First-principles data

tetragonal EuCo<sub>2</sub>Si<sub>2</sub> (space group I4/mmm), -3% biaxial strain in the (001) plane | MACE-MPA-0 (machine-learned potential) | mean atomic volume 15.3 Å³ per atom
tetragonal ordered Hf<sub>0.5</sub>Ti<sub>0.5</sub>SiO<sub>4</sub> (space group I-4m2), +2.4% biaxial strain in the (001) plane | GGA-PBE | relative change in the (001) interplanar spacing -1.449 %
rhombohedral MgPbPAs (space group R3m) | PET-MAD-S 1.6 (machine-learned potential) | lowest zone-centre optic mode frequency (negative when imaginary) 43.20 cm^-1
4H-Ag, +2.25% shear strain between [1-100] and [0001] | GGA-PBE (remark: doubtful) | total energy per atom referenced to zero strain 0.549 meV atom⁻¹